Computed values

Calculations on a C atom (in C5H13AlO; bonded to H, O and 2 C) of reacted AlMe2(OiPr) (inserted into a surface Si-O bond) on dried amorphous SiO2, with strained, exposed Si and 1.4 free OH per nm² (coverage 0.69 per nm²) with PBEsol ΔSCF on r²SCAN+rVV10 geometries (remark: its lab check passed, but had no case like this; one small patch, and a learned potential made the glass; the surface is metastable, as it has a lower form; other products may be lower) yield a C 1s BE (vs. E<sub>vac</sub> of the adsorbate-free surface, one-point calibration to experiment) of 293.16 eV.